Compound	Case	Functional	Remark	Result
amorphous SiO2 with 4.1 OH/nm²	reaction [CHO2]* + Ru(tmm)(CO)3 → [CHO2]Ru(tmm)(CO)2* + CO (Ru(tmm)(CO)3 = tricarbonyl(trimethylenemethane)ruthenium) at a full inhibitor layer of HCOOH (bound by HCOOH + OH* → CHO2* + H2O; 4.1 per nm²), at a gas pressure of 10 Pa, in a 1.45 nm² simulation cell	transition-state theory on HSE06-D3(BJ)//r²SCAN+rVV10	not checked against measurements; an unconfirmed saddle; one patch of a glass that a learned potential made; the slab has a lower form; with estimated vibrations	log10 of the rate constant of the reaction from the adsorbed state in s⁻¹ (250 °C) -7.1
amorphous Al2O3 with 7.2 OH/nm²	reaction O-[C3H9Si]* + AlMe3 → O-AlMe2* + [C3H9Si]Me (AlMe3 = trimethylaluminium) at a full inhibitor layer of (dimethylamino)trimethylsilane (bound by SiMe3(NMe2) + H* → SiC3H9* + C2H7N; 2.7 per nm²), less one molecule per cell,, at a gas pressure of 10 Pa, in a 1.11 nm² simulation cell	transition-state theory on optB88-vdW//r²SCAN+rVV10	not checked against measurements; from a constrained structure, not a true saddle; one patch of a glass that a learned potential made; the slab has a lower form; with estimated vibrations	log10 of the rate constant of the reaction from the adsorbed state in s⁻¹ (250 °C) -7.4
clean Ru(0001)	reaction HfI4 → HfI3* + I* at a full inhibitor layer of butylphosphonic acid (bound by BuPO3H2 → PC4H10O3* + ½ H2; 5.7 per nm²), less one molecule per cell,, at a gas pressure of 10 Pa, in a 1.57 nm² simulation cell	transition-state theory on rev-vdW-DF2//r²SCAN+rVV10	not checked against measurements; from a constrained structure, not a true saddle; includes a rearrangement of the surface; the inhibitors move aside, over an unknown barrier; the reference layer relaxed to a lower form; the top may be a constrained point on the way into the layer; with estimated vibrations	log10 of the rate constant of the reaction from the adsorbed state in s⁻¹ (250 °C) -10.6
bare (100) face of TiN	reaction Ru(dmbd)(CO)3 → Ru(CO)3* + dmbd* (Ru(dmbd)(CO)3 = tricarbonyl(2,3-dimethylbutadiene)ruthenium) at a full inhibitor layer of butylphosphonic acid (bound by BuPO3H2 → PC4H10O3* + ½ H2; 5.6 per nm²), less one molecule per cell,, at a gas pressure of 10 Pa, in a 1.78 nm² simulation cell	transition-state theory on rev-vdW-DF2//r²SCAN+rVV10	not checked against measurements; a surface atom is drawn up, over an unknown barrier; from a constrained structure, not a true saddle; its electronic state is in doubt; the top may be a constrained point on the way into the layer; with estimated vibrations	log10 of the rate constant of the reaction from the adsorbed state in s⁻¹ (250 °C) -67.1
a-Si3N4 surface bearing 4.3 NH2 groups and 4.3 NH groups per nm²	reaction [C2F3O2]* + Ru(EtCp)2 → EtCp* + [C2F3O2]Ru(EtCp) (Ru(EtCp)2 = bis(ethylcyclopentadienyl)ruthenium) at a full inhibitor layer of CF3COOH (bound by CF3COOH + NH2* → C2O2F3* + NH3; 3.4 per nm²), less one molecule per cell,, at a gas pressure of 10 Pa, in a 1.16 nm² simulation cell	transition-state theory on ωB97M-V//r²SCAN+rVV10	not checked against measurements; from a constrained structure, not a true saddle; its edge-sharing tetrahedra may be unusually reactive; one patch of a glass that a learned potential made; the slab has a lower form; with estimated vibrations	log10 of the rate constant of the reaction from the adsorbed state in s⁻¹ (250 °C) -35.6
amorphous HfO2 with 6.7 OH per nm²	reaction O-[C5H13O2Si]* + MoO2Cl2 → O-MoO2Cl* + [C5H13O2Si]Cl* at a full inhibitor layer of trimethoxy(propyl)silane (bound by Si(nPr)(OMe)3 + H* → SiC5H13O2* + CH4O; 2.5 per nm²), less one molecule per cell,, 1.19 nm² cell, gas at 10 Pa	transition-state theory on HSE06-D3(BJ)//r²SCAN+rVV10	not checked against measurements; one patch of a glass that a learned potential made; with estimated vibrations	log10 of the rate constant of the reaction from the adsorbed state in s⁻¹ (400 °C) 1.2
clean W(110)	reaction HfCl4 → HfCl4* (between the inhibitors) at a full inhibitor layer of diethyl disulfide (bound by Et2S2 → 2 C2H5S*; 2.7 per nm²), less one molecule per cell,, at a gas pressure of 10 Pa, in a 1.48 nm² simulation cell	transition-state theory on rev-vdW-DF2//r²SCAN+rVV10	not checked against measurements; from a constrained structure, not a true saddle; the inhibitors move aside, over an unknown barrier; the top may be a constrained point on the way into the layer; with estimated vibrations	log10 of the rate constant of the reaction from the adsorbed state in s⁻¹ (250 °C) 11.4